According to r2SCAN, BaScAuTe3 (space group P21/m, no. 11) has a formation energy of -1.33 eV atom⁻¹.
At the r2SCAN+SOC level, iridium(IV) oxide (space group Pa-3, no. 205) shows a density of electronic states g(E) within roughly 0.4 eV on either side of the Fermi level of 0.588 states/eV per atom.
According to PBEsol, gold replacing palladium (Au_Pd) in SrPdF5 (space group C2/c, no. 15) (16.7% Au) has a unit-cell parameter a of 9.539 Å, a b-axis length of 6.586 Å, a cell parameter along the c axis of 8.463 Å, an average distance from the dopant site to its 6 nearest neighbors of 2.134 Å and a volume change per atom of 1.879 %.
At the r2SCAN level, titanium replacing palladium (Ti_Pd) in MnP-type palladium monosilicide (1 in 16) shows a unit-cell parameter a of 5.618 Å, a b-axis length of 3.382 Å, a cell parameter along the c axis of 6.235 Å, an average distance from the dopant site to its 10 nearest neighbors of 2.704 Å and a volume change per atom of 0.314 %.
According to r2SCAN, a (001)-oriented surface of Zr2VMnGe2 (space group P-4m2, no. 115) (14.1 Å film) (remark: doubtful: it includes the strain energy of another functional's geometry) has a surface formation energy of 2.00 J/m^2.
At the PBEsol+D3(BJ) level, BaAg2O2 (space group I41/amd, no. 141) shows a formation energy of -1.25 eV atom⁻¹.
According to OFR2, a (100)-oriented surface of HfTi4MoN6 (space group C2/m, no. 12) (13.6 Å film) (remark: doubtful: it includes the strain energy of another functional's geometry) has a surface formation energy of 2.65 J/m^2.
At the HISS+SOC level, a (010)-oriented surface of Ba2HgO2Br2 (space group C2/m, no. 12) (6.4 Å film) shows a computed lowest direct bandgap of 4.607 eV.